Calculated properties

- CuI (copper monoiodide) (F-43m, no. 216), in tension along [110], other stresses relaxed: PBEsol (remark: the same calculation in r2SCAN missed its lab check; in r2SCAN an instability sets in before the peak) tensile σ_ideal (first true-stress peak) 5.64 GPa
- fcc Cu bicrystal with substitutional Mo at its Σ5 (210)[001] symmetric tilt boundary, one Mo atom per 0.14 nm² of boundary, pulled along its normal at 0 K with the lateral lattice held, 30-site bicrystal 3.6 Å across at its narrowest with boundaries 12 Å apart: PBEsol (remark: not checked against measurements; usually a few % past an instability) ideal tensile strength σ_max (peak normal stress) 23.1 GPa